Within LAK with a full core hole on r2SCAN geometries, an O atom (neighbours Zn at 1.90 Å (which has 4 O), Zn at 1.90 Å (4 O), In at 2.09 Å (6 O)) in indium zinc oxide (amorphous, 1 In per 5 Zn) (sample 3, generated by quenching, no defect introduced, smeared by 1 eV, energy axis anchored to the peak position measured for ZnO) (remark: such values missed their lab check; a learned potential made the glass) is found to have an O K-edge onset energy (σ = 0.25 Mb) of 531.45 eV, a center of mass of the O K-edge XAS spectrum between 528 and 548 eV of 538.41 eV, an energy position of peak 1 of 3 in the O K-edge X-ray absorption near-edge structure of 534.6 eV, an O K-edge absorption peak energy (2nd of 3 peaks) of 536.9 eV and an E_peak (O K-edge absorption, peak 3 of 3) of 544.9 eV. Within LDA, an uncharged 180° domain wall in a CuInP2S6-type monolayer of CuBiP2S6 (started between two rows of mobile ions, two walls per 4 cells) (remark: not checked against measurements; the wall may be at a saddle, and functionals differ widely) is found to have a domain wall formation energy (< 0 when stripe domains are lower in energy) of -3.46 meV/Å, a wall width (steepest-slope definition, between rows) of 5.6 Å and a max. polar off-centering between DWs divided by the monodomain value of 0.98.